Crystal, Space group, System, Functional, Remark, Result
"amorphous mixed oxide of indium, gallium and zinc in the atomic proportions 2:1:3", -, "In atom (with a share of the trapped electrons; neighbours O at 2.21, 2.22, 2.23, 2.27 and 2.46 Å; nearest metal Ga at 3.02 Å; 5.73 Å from the defect) at an O vacancy holding one H (charge -1; as H on metal; the missing O was bonded to 2 In and 2 Zn; nearest metals Zn at 1.8 Å, Zn at 1.9 Å, In at 2.4 Å, In at 3.1 Å and Zn at 3.5 Å)", HSE06 on r2SCAN geometries, "such values missed their lab check, which had only other elements; a learned potential made the glass; the structure isn't a minimum in HSE06; it may ionize in a larger cell; metals trap two of the electrons, and in HSE06 such forms are almost never as stable as charge +1", quadrupole coupling constant C_Q of ¹¹⁵In 176 MHz; electric field gradient asymmetry parameter 0.08
zinc-blende InP, F-43m, "Be on In's site next to a vacancy of P, in its lowest form at each charge", DD-r2SCAN, -, "minimum eigenvalue of the elastic dipole tensor P(q = +2), electron chemical potential at the VBM (positive for a defect that expands the host) 0.3 eV; intermediate principal component of the defect elastic dipole in charge state +2, Fermi energy at the valence-band maximum, positive for a defect that expands the host 0.3 eV; maximum eigenvalue of the elastic dipole tensor Pij for q = +2 and EF = E_VBM (positive = expansive) 4.2 eV"
inward diffusion of O at the Ru/Si-terminated CsCl-type RuSi(110) surface, -, "the most weakly bound atom of an adsorbed layer of 9.6 O atoms/nm² (7 per cell), with the others left on the surface, from its most stable site up to 2.15 Å deep to that 2.15 to 4.3 Å deep", RPBE on rescaled rev-vdW-DF2 geometries, "not checked against measurements; the layer reconstructs the surface, and other reconstructions may be lower; a whole plane shifted sideways, so it may depend on the slab's size; metastable, as a structure with another adatom moved lies lower; the saddle leads to a state with another adatom moved; not the effective barrier, as the route passes a lower minimum that would trap the atom", "saddle-point energy relative to the initial site, ZPE not included 2.53 eV"
one F atom on suspended monolayer graphene with a mono-H-terminated V6 vacancy (6 terminated rim atoms), -, -, HSE06-D3(BJ) on r2SCAN+rVV10 geometries, "r2SCAN+rVV10 missed the one such barrier measured; the top is no saddle, but the path's highest minimum; partly strain, at r2SCAN+rVV10's lattice constant", "energy at the transition state for passing through, with respect to adsorption on the pristine sheet -1.22 eV"
molybdenum, "Im-3m, cubic", "unsupported Ø 0.42 nm nanowire with [110] axial orientation, made, 4 atoms per period", DFT (r2SCAN), -, average relaxation-induced bond strain with respect to the ideal as-cut geometry -9.9 %; maximum internuclear distance across the wire 2.2 angstrom
CuCl (110), -, "ligand transfer Cl* + Sn(acac)2 → acac* + SnCl(acac), which hands acac to a top Cu atom (originally bonded to 3 Cl), 1.60 nm^2 surface supercell", r2SCAN+rVV10, "the product has a lower form; the whole slab distorted, so it may not be the real surface", "reaction ZPE change, ΔZPE_rxn (separated products minus separated reactants) 0.00 eV"
single Mg_Si defect in the first atomic layer of TiSi(210) (Si/Ti termination), -, lattice constants b < c < a, BEEF-vdW on rescaled rev-vdW-DF2 geometries, the same calculation in rev-vdW-DF2 missed its lab check on pure metals, "substitution energy E_sub (Mg on the Si site, elemental solid reference states) 2.02 eV; segregation energy relative to the equivalent site 5.0 Å below the surface (negative if this site is favored) -0.65 eV"
one Cs adatom on unsupported monolayer 1H-MoS2 with both S sites of one vertical column occupied by O, -, -, rev-vdW-DF2 on r2SCAN+rVV10 geometries, the same calculation in r2SCAN+rVV10 missed its lab check, "depth of the deepest binding site below the free-atom energy (positive if bound) 2.31 eV; ETS (through-sheet penetration, free atom = 0) 9.91 eV; relative energy of the deepest site (zero: adatom on pristine sheet) -0.47 eV; relative energy of the pass-through transition state (zero: adatom on pristine sheet) 11.75 eV"
a-In-Ga-O (cation ratio In:Ga = 3:1), -, "In atom (bonded to 5 O and 1 H; to 5 O without the defect; 2.00 Å from the defect) at an O vacancy holding one H (charge +1; as H on metal; the missing O was bonded to 3 In; nearest metals In at 2.2 Å, In at 2.5 Å, In at 2.6 Å, In at 2.8 Å and Ga at 3.0 Å)", LAK on r2SCAN geometries, "such values missed their lab check, which had only other elements; a learned potential made the glass", quadrupole coupling constant C_Q of ¹¹⁵In -182 MHz
gaseous Zr(NMe2)(OH), -, name: (dimethylamido)(hydroxo)zirconium, G0W0@ωB97X-D3(BJ)//ωB97X-D3(BJ), not checked against measurements; a ground state's spin is unsure; spin-contaminated, "ionization energy of occupied level 13, counted from the highest, degenerate levels grouped 20.1 eV; ionization energy of occupied level 14, counted from the highest, degenerate levels grouped 23.1 eV; ionization energy of occupied level 15, counted from the highest, degenerate levels grouped 27.3 eV; ionization energy of occupied level 16, counted from the highest, degenerate levels grouped 29.5 eV; ionization energy of occupied level 17, counted from the highest, degenerate levels grouped 36.4 eV; ionization energy of occupied level 18, counted from the highest, degenerate levels grouped 36.8 eV"
zinc-blende ZnSe, -, "H-In pair (H_i–In_Zn), charge 0, atom: In with 1 H at 1.81 Å and 4 Se at 2.63 to 2.84 Å, part of the defect", r2SCAN ΔSCF, "such values missed their lab check, which had only other elements", In 3d core-level binding energy shift relative to substitutional In on the Zn site in charge state +1 -1.05 eV; initial-state In 3d binding-energy shift with respect to the In_Zn defect with charge +1 -1.04 eV; In 3d XPS shift due to final-state effects (referenced to indium substituting for zinc in the +1 charge state) -0.01 eV
bare a-HfO2, -, "Cl atom (in Cl3Hf; bonded to Hf; Cl-Hf 2.34 Å) of reacted HfCl4 (split into Cl3Hf (on Hf and O) and Cl (on Hf)), adsorbed at an areal density of 0.84/nm²", r2SCAN ΔSCF on r2SCAN+rVV10 geometries, "not checked against measurements; one small patch, and a learned potential made the glass; other products may be lower", "Cl 2p3/2 core-level shift (CLS) from the line of Cl bound to Hf in gas-phase HfCl4 -2.10 eV; initial-state component of the Cl 2p3/2 binding energy shift with respect to Cl bound to Hf in gaseous HfCl4 -1.02 eV; Cl 2p3/2 BE shift due to final-state effects, referenced to Cl bound to Hf in HfCl4 vapor -1.08 eV"
"threefold-coordinated In atom (two P neighbors, one O neighbor, one dangling bond) near the Al2O3/In-terminated InP(001) interface", -, "0.5 Å into the InP from interface 1, the upper cation-terminated (001) face of InP against Al2O3, total charge 0, reaction: In-H → bare In + H in a nearby bond", hybrid DFT (HSE06), one path at one site in one model; the bonds that change differ from those named; not checked against measurements, "ETS − EIS 1.43 eV; activation energy for the reverse reaction, Ea,r 0.62 eV; reaction energy 0.81 eV"
"a-InGaZnO4 (low density, 4.75 g/cc)", -, "O atom (bonded to 1 In, 1 Ga and 1 Zn; to 2 In, 1 Ga and 1 Zn without the defect; 3.94 Å from the defect) at an O vacancy (charge +2; the missing O was bonded to 3 In and 1 Ga; nearest metals In at 2.0 Å, In at 2.2 Å, Ga at 2.4 Å, In at 2.8 Å and Zn at 3.6 Å)", DFT (r2SCAN), such values missed their lab check; a learned potential made the glass; includes a lasting rearrangement of the glass, NQCC C_Q for ¹⁷O 4.37 MHz; electric field gradient asymmetry parameter 0.34
"amorphous SiOCN (hydrogen content 11 at.%, cell composition Si40O40N18C10H14)", -, "reaction Si-C + HBr → Si-Br + H-C of one molecule with one Si-C bond, attack on Si bonded to 1 O and 3 C, cleaving one typical 1.84 Å bond to C that carries 2 H and 2 Si, at 105°, 109° and 114° to that bond", r2SCAN+rVV10, not checked against measurements; the glass is a bond-switching model, ΔE(free molecule + empty glass → pre-reaction complex) -0.60 eV
vapor-phase ligand metathesis of IrH2F4 with BH3 giving IrH3F3 and BH2F, -, -, PW6B95-D3(BJ)//ωB97X-D3(BJ), "not checked against measurements; a species has a lower, rearranged form; strong spin-orbit coupling is left out; a species is a high-lying quartet, not what would really form", enthalpy change of the reaction at 298 K -81.6 kJ/mol